Crystal & Method & Remark & Thermochemical threshold energy at 0 K [eV] \\
\hline
gas-phase dissociative ionization e⁻ + Zr(SiH3)(OMe)3 → Zr(OMe)3⁺ + SiH3 + 2 e⁻ & ωB97M-V//ωB97X-D3(BJ) & not checked against measurements & 8.56 \\